{"compound": "MoS₂Se₂W", "space_group": "No. 187", "system": "+2% biaxial strain parallel to (0001)", "method": "GFN1-xTB (tight binding)", "remark": "doubtful: it relaxed to a cell whose proportions differ from the given one's by over 8%", "strain-induced change in total energy [meV atom⁻¹]": 8.503, "half-trace of the in-plane stress tensor (compression negative) [GPa]": 3.627}
{"compound": "CoRh", "space_group": "No. 166", "system": "-1% biaxial strain parallel to (112̄0)", "method": "MACE-MPA-0 (machine-learned potential)", "strain-induced change in total energy [meV atom⁻¹]": 3.698, "half-trace of the in-plane stress tensor (compression negative) [GPa]": -4.661}